At the HSE06 hybrid DFT level, the (001) surface of InNiO3 (Pnma, no. 62) (film thickness 7.6 Å) shows a net spin moment of 0.20 μB per atom.

According to r²SCAN+D3(BJ), a freestanding sheet of Hf3Ta2Se10 (C2/m, no. 12) (1 monolayer) has a mean density of states in a window of roughly ±0.2 eV centred on EF of 0.310 states/eV per atom.

At the MEAM (force field) level, the (100) surface of TiCo3 (I4/mmm) (7.1 Å film) shows a γ_surf of 2.62 J m-2.

At the PBEsol+DMFT level, YCuMnTe3 (Cmcm, no. 63) shows a largest long-lived d-shell local moment in the paramagnetic state of 4.179 μB and a maximum short-time (τ = 0) d-shell moment of 4.238 μB.

At the DFT (PBEsol) level, Mg substituting for Ge (site 1 of 2) in GeS2 (Fdd2) (1 in 12) shows a total spin magnetic moment of the cell of 2 μB and a highest spin magnetic moment among all atomic sites of 0.304 μB.

At the r2SCAN meta-GGA level, Te substituting for Sb in FrPbSb (C2/m) (1 in 12) shows a cell parameter a of 14.51 Å, a length of lattice vector b of 4.729 Å, a unit cell dimension c of 9.220 Å, a mean distance between the dopant and its 3 nearest neighbours of 3.143 Å and an atomic volume change ΔΩ/Ω0 of 0.666 %.

According to HSE06 hybrid DFT, Al2CS (I-42d, no. 122) has a theoretical Eg^dir of 2.516 eV and a hole conductivity effective mass (directional harmonic mean) of 0.496 m_e.

At the GAM level, the (100) surface of BaZn2Al5 (Immm, no. 71) (film thickness 4.2 Å) (remark: doubtful) shows a mean density of states in a window of roughly ±0.2 eV centred on EF of 0.586 states/eV per atom.

At the DFT (PBEsol) level, Al(In)^{0} in ScInAlN3 (C2/c, no. 15) (36-atom simulation cell, with respect to the elemental phases) shows a formation enthalpy of -2.78 eV.

According to HSE06 hybrid DFT, a freestanding sheet of Mn2SSe2 (R-3m, no. 166) (N = 2 layers) has a mean density of states in a window of roughly ±0.2 eV centred on EF of 0.207 states/eV per atom, a spin polarization around the Fermi energy of 100 % and a highest spin magnetic moment among all atomic sites of 4.247 μB.

At the HSE06 hybrid DFT level, NdCuAl3 (I4mm, no. 107) shows a net spin moment of 0.62 μB per atom.

According to r2SCAN meta-GGA, Ba2AgSi (R3m, no. 160) has an E_form of -0.36 eV atom⁻¹.